Computed values

the gas-phase ion-pair formation e⁻ + CuCl(C2Me2) → CuCl⁻ + MeC≡CMe⁺ + e⁻ (C2Me2: 2-butyne) was studied in B2GP-PLYP-D3(BJ)//ωB97X-D3(BJ) (remark: not checked against measurements), where its thermodynamic energy threshold E_thr at 0 K equals 9.91 eV.

Within ωB97M-V//ωB97X-D3(BJ), ion-pair production in the gas phase (e + NbFCl4 → NbFCl3⁺ + Cl⁻ + e) (remark: not checked against measurements) is found to have a thermodynamic energy threshold E_thr at 0 K of 7.36 eV.

Within ωB97M-V//ωB97X-D3(BJ), the gas-phase electron–SnF4(OH2) collision process yielding the SnF3(OH2)⁺ fragment ion, a neutral F atom and 2 free electrons (remark: not checked against measurements) is found to have a thermodynamic energy threshold E_thr at 0 K of 12.97 eV.

the gas-phase dissociative electron attachment e⁻ + GeMe2(vinyl) → GeMe2 + C2H3⁻ was studied in ωB97M-V//ωB97X-D3(BJ) (remark: not checked against measurements; a structure keeps a stray imaginary mode), where its thermodynamic energy threshold E_thr at 0 K equals 1.70 eV.

the gas-phase dissociative ionization e⁻ + ZrCp(NMe2)2 → ZrCp(NMe2) + NMe2⁺ + 2 e⁻ was studied in ωB97M-V//ωB97X-D3(BJ) (remark: not checked against measurements; a ground state's spin is unsure; the ion is taken intact, though it has a lower isomer), where its thermodynamic energy threshold E_thr at 0 K equals 12.70 eV.

the EI fragmentation TaF5(C2H4) + e⁻ → [C2H4]⁺ + TaF5 + 2e⁻ (gas phase) was studied in r2SCAN-D4//ωB97X-D3(BJ) (remark: not checked against measurements), where its thermodynamic energy threshold E_thr at 0 K equals 10.60 eV.

Within r2SCAN-D4//ωB97X-D3(BJ), the gas-phase dissociative electron attachment e⁻ + ZnMe(SiCl3) → Zn(SiCl3)⁻ + CH3 (remark: not checked against measurements) is found to have a thermodynamic energy threshold E_thr at 0 K of 0.59 eV.

the gas-phase dissociative electron attachment e⁻ + TeEt2 → TeEt + C2H5⁻ was studied in PBE0-D3(BJ)//ωB97X-D3(BJ) (remark: not checked against measurements), where its thermodynamic energy threshold E_thr at 0 K equals 2.49 eV.

Within ωB97M-V//ωB97X-D3(BJ), the gas-phase ion-pair formation e⁻ + BMe(OtBu) → BMe⁺ + OtBu⁻ + e⁻ (remark: not checked against measurements) is found to have a thermodynamic energy threshold E_thr at 0 K of 11.64 eV.

the gas-phase electron–CoBr2 collision process yielding the CoBr⁺ fragment ion, a neutral Br atom and 2 free electrons was studied in CCSD(T)//ωB97X-D3(BJ) (remark: not checked against measurements), where its thermodynamic energy threshold E_thr at 0 K equals 12.23 eV.

Within B2GP-PLYP-D3(BJ)//ωB97X-D3(BJ), the gas-phase dissociative electron attachment e⁻ + Ru(NMe2) → Ru + NMe2⁻ (remark: not checked against measurements; an atom's spin-orbit lowering may be too small) is found to have a thermodynamic energy threshold E_thr at 0 K of 1.83 eV.

Within ωB97M-V//ωB97X-D3(BJ), the gas-phase ion-pair formation e⁻ + InCl(NMe2)2 → In(NMe2)2⁺ + Cl⁻ + e⁻ (remark: not checked against measurements; a ground state's spin is unsure) is found to have a thermodynamic energy threshold E_thr at 0 K of 6.87 eV.

Within PBE0-D3(BJ)//ωB97X-D3(BJ), the gas-phase dissociative ionization e⁻ + GaMe(OH) → Ga(OH) + CH3⁺ + 2 e⁻ (remark: not checked against measurements) is found to have a thermodynamic energy threshold E_thr at 0 K of 10.95 eV.

the gas-phase dissociative ionization e⁻ + AlCl2(OPh) → AlCl2⁺ + OPh + 2 e⁻ was studied in ωB97M-V//ωB97X-D3(BJ) (remark: not checked against measurements), where its thermodynamic energy threshold E_thr at 0 K equals 11.87 eV.

the gas-phase dissociative electron attachment e⁻ + InHMe → InMe + H⁻ was studied in r2SCAN-D4//ωB97X-D3(BJ) (remark: not checked against measurements), where its thermodynamic energy threshold E_thr at 0 K equals 0.83 eV.

Within ωB97M-V//ωB97X-D3(BJ), the gas-phase dissociative ionization e⁻ + Te(OH)(OiPr) → Te(OiPr)⁺ + OH + 2 e⁻ (remark: not checked against measurements) is found to have a thermodynamic energy threshold E_thr at 0 K of 10.89 eV.

the gas-phase dissociative electron attachment e⁻ + Nb(SH)5 → Nb(SH)4 + SH⁻ was studied in ωB97M-V//ωB97X-D3(BJ) (remark: not checked against measurements), where its thermodynamic energy threshold E_thr at 0 K equals -0.42 eV.

dissociative electron attachment to gas-phase TeO2(OH) producing TeO2⁻ and OH was studied in r2SCAN-D4//ωB97X-D3(BJ) (remark: not checked against measurements), where its thermodynamic energy threshold E_thr at 0 K equals -0.65 eV.

Within PBE0-D3(BJ)//ωB97X-D3(BJ), the gas-phase dissociative ionization e⁻ + BMe2I → BMe2⁺ + I + 2 e⁻ (remark: not checked against measurements) is found to have a thermodynamic energy threshold E_thr at 0 K of 9.76 eV.

Within B2GP-PLYP-D3(BJ)//ωB97X-D3(BJ), the gas-phase dissociative electron attachment e⁻ + OPh → Ph + O⁻ (parent molecule: phenoxyl radical) (remark: not checked against measurements; spin-contaminated) is found to have a thermodynamic energy threshold E_thr at 0 K of 3.83 eV.

Within ωB97M-V//ωB97X-D3(BJ), the gas-phase electron–GeH3(NCO) collision process yielding the GeH2(NCO)⁺ fragment ion, a neutral H atom and 2 free electrons (remark: not checked against measurements) is found to have a thermodynamic energy threshold E_thr at 0 K of 11.25 eV.

Within B2GP-PLYP-D3(BJ)//ωB97X-D3(BJ), the gas-phase ion-pair formation e⁻ + HfF4(NCMe) → HfF4⁻ + MeCN⁺ + e⁻ (NCMe: acetonitrile) (remark: not checked against measurements) is found to have a thermodynamic energy threshold E_thr at 0 K of 12.53 eV.

Within B2GP-PLYP-D3(BJ)//ωB97X-D3(BJ), the gas-phase EI fragmentation pathway SiCl3(OSiH3) + e⁻ → SiCl2(OSiH3) + Cl⁺ + 2e⁻ (remark: not checked against measurements) is found to have a thermodynamic energy threshold E_thr at 0 K of 17.63 eV.

the gas-phase dissociative ionization e⁻ + SiMe2(NHSiMe3) → SiMe(NHSiMe3) + CH3⁺ + 2 e⁻ was studied in B2GP-PLYP-D3(BJ)//ωB97X-D3(BJ) (remark: not checked against measurements), where its thermodynamic energy threshold E_thr at 0 K equals 11.90 eV.